Simulation summary

Compound  Symmetry  System  Method  Surface energy [J/m2]
cubic Laves phase Cr₂Nb  -  (100) slab, terminated by a half layer of Cr over Nb  r²SCAN  3.35
ZnHg₄Te₅  R3m  (112̄0) slab, terminated by ZnHg4Te5 over ZnHg4Te5  r2SCAN+rVV10  0.27